{"compound": "BaMnO6SrTe", "space_group": "#216", "method": "MACE-MPA-0 (machine-learned potential)", "remark": "not the ground state; doubtful: the cell and its end members may not have kept one structure", "Ba2MnTeO6–Sr2MnTeO6 mixing energy (Fm-3m endmembers as reference) [meV atom⁻¹]": 3.650}